First-principles data

DFT-r2SCAN gives Cu2SiTe3 (100) [Pnma, No. 62] an E_surf of 0.28 J/m2.

DFT-r2SCAN gives BaGd2O4 (302) [Pnma, No. 62] an E_surf of 1.04 J/m2.

r2SCAN+rVV10 gives Pb3Bi2Te6 (0001) [R-3m, No. 166] an E_surf of 0.15 J/m2.

r2SCAN+rVV10 gives LiAgBi2O4 (130) [Iba2, No. 45] an E_surf of 0.73 J/m2.